1. baddeleyite-type hafnium oxide, Ru in an interstitial position (Ruᵢ), net spin 1 μB at charge +3 and 2 μB at charge +2: DFT-r2SCAN (remark: a lower electronic state was found; the spin is unsure; such energies were too low in their lab check) E_em^vert (e⁻ capture, initial q = +3) 1.46 eV